Computed values

Compound  Symmetry  System  experiment  Functional  Work function [eV]
(023) InTi4C2 surface  #63  -  -  r²SCAN  3.75
(10-1) Cu5Pt7 surface  #12  -  -  r2SCAN+rVV10  5.45
(011) Fe5DyB2 surface  #71  -  -  r²SCAN  3.39
ZrWMo  Imma  (121) surface  -  r²SCAN  3.87
(103) RhFe4Si surface  #123  -  -  r²SCAN  4.65
(110) PtNi4Zr surface  #216  -  -  r²SCAN  4.18
(110) Bi8Pt3Rh surface  #10  -  -  r2SCAN+rVV10  4.55
(131) C49 TiSi2 surface  #63  -  TiSi2 (Fddd): work function = 4 eV (approximate mid-value of reported values)  r²SCAN  4.49
(0001) Co2Fe7Lu3 surface  #166  -  -  r²SCAN  3.06
(11-20) Mo3Nb4Ti surface  #166  -  -  GGA-PBEsol  4.56
(110) Cu4Hf3Si4 surface  #71  -  -  r²SCAN  4.70
(211) AlMnAu2 surface  #225  -  -  r²SCAN  4.41